Formula, Symmetry, System, Method, Result
orthorhombic CuSO4, No. 63, element: Li, r2SCAN meta-GGA, average lithium insertion voltage 3.05 V; theoretical specific capacity for lithium insertion 82 mAh/g
hexagonal SrMnO3, No. 194, element: Li, r2SCAN+U, average lithium insertion voltage 1.51 V; theoretical specific capacity for lithium insertion 35 mAh/g
monoclinic CrAs2O7, No. 5, element: Li, r2SCAN meta-GGA, average lithium insertion voltage 4.73 V; theoretical specific capacity for lithium insertion 84 mAh/g
tetragonal Y4Ga3, No. 123, element: Li, r2SCAN meta-GGA, average lithium insertion voltage 0.33 V
triclinic CaMoO3, No. 2, element: Li, r2SCAN+U, average lithium insertion voltage 1.71 V
orthorhombic NiMn2O6, No. 58, element: Li, r2SCAN+U, average lithium insertion voltage 3.96 V; theoretical specific capacity for lithium insertion 193 mAh/g
triclinic CuVF8, No. 2, element: Li, r2SCAN+U, average lithium insertion voltage 5.45 V; theoretical specific capacity for lithium insertion 98 mAh/g
monoclinic LiTi3O5, No. 8, element: Li, r2SCAN meta-GGA, average lithium insertion voltage 1.25 V
monoclinic FeTiF8, No. 12, element: Li, r2SCAN+U, average lithium insertion voltage 6.64 V; theoretical specific capacity for lithium insertion 102 mAh/g
monoclinic CoCrO3(PO4), No. 4, element: Li, r2SCAN+U, average lithium insertion voltage 4.77 V; theoretical specific capacity for lithium insertion 103 mAh/g
FeF4, P21/c, element: Li, r2SCAN+U, average lithium insertion voltage 6.51 V; theoretical specific capacity for lithium insertion 193 mAh/g
monoclinic LiTi2V2O6, No. 12, element: Li, r2SCAN meta-GGA, average lithium insertion voltage 1.08 V
orthorhombic Fe2Cr3O12, No. 60, element: Li, r2SCAN+U, average lithium insertion voltage 3.36 V; theoretical specific capacity for lithium insertion 29 mAh/g
zircon-type NdVO4, -, element: Li, r2SCANh, average lithium insertion voltage 1.52 V; theoretical specific capacity for lithium insertion 101 mAh/g
tetragonal YCu4O8Cl, No. 139, element: Li, r2SCAN meta-GGA, average lithium insertion voltage 4.88 V; theoretical specific capacity for lithium insertion 52 mAh/g
orthorhombic Cr5O12, No. 60, element: Li, r2SCAN+U, average lithium insertion voltage 3.18 V; theoretical specific capacity for lithium insertion 58 mAh/g
monoclinic Mn2TeO6, No. 14, element: Li, r2SCAN+U, average lithium insertion voltage 2.72 V; theoretical specific capacity for lithium insertion 154 mAh/g
CrO2, I4/m, element: Li, r2SCAN+U, average lithium insertion voltage 3.97 V; theoretical specific capacity for lithium insertion 78 mAh/g
monoclinic V2O5, No. 12, element: Li, r2SCAN+rVV10, average lithium insertion voltage 3.76 V; theoretical specific capacity for lithium insertion 72 mAh/g
triclinic CoCrVO7, No. 1, element: Li, r2SCAN meta-GGA, average lithium insertion voltage 4.00 V; theoretical specific capacity for lithium insertion 95 mAh/g
rhombohedral Y2Cr3O12, No. 155, element: Li, r2SCAN+U, average lithium insertion voltage 3.00 V; theoretical specific capacity for lithium insertion 147 mAh/g
triclinic CoMnF8, No. 2, element: Li, r2SCAN meta-GGA, average lithium insertion voltage 5.96 V; theoretical specific capacity for lithium insertion 98 mAh/g
triclinic AlCrO3(AsO4), No. 1, element: Li, r2SCAN+U, average lithium insertion voltage 4.06 V; theoretical specific capacity for lithium insertion 98 mAh/g
monoclinic CoF4, No. 14, element: Li, r2SCAN+U, average lithium insertion voltage 6.63 V; theoretical specific capacity for lithium insertion 97 mAh/g